compound  space group  functional  remark  E_f [eV per atom]
orthorhombic PbSe4SnZn2  Pmmm  PBEsol  -  -0.33
Pt5Al7  Amm2  PBEsol  -  -0.73
tetragonal Mg2Pt9Ru  P4/mmm  HSE06  -  -0.45
monoclinic Al3As3Ga5N5  Pm  PET-OMat-S (machine-learned potential)  -  -0.02
rhombohedral CoFeMnNi  R3m  optPBE-vdW  doubtful: it includes the strain energy of another functional's geometry  0.08
BaCaHf2O6  Pmm2  SevenNet-l3i5 (machine-learned potential)  -  -3.33
monoclinic Mg4SSeTe2  C2/m  r2SCAN  -  -1.21
cubic GeTi  P2_13  rMS-RPBEl  doubtful: it includes the strain energy of another functional's geometry  -0.51